Compound & Symmetry & Functional & Remark & Result & measured \\
\hline
pyrochlore yttrium dititanate & No. 227 & DFT-PBE & the highest polar mode's & transverse optical phonon frequency at the Γ point 517 cm-1 & - \\
SeO2 & P42/mbc & r2SCANh & - & unit cell dimension a 8.431 Å; c-axis lattice parameter 5.066 Å & a = 8.35, c = 5.08 Å (selenolite, 299 K, X-ray diffraction) \\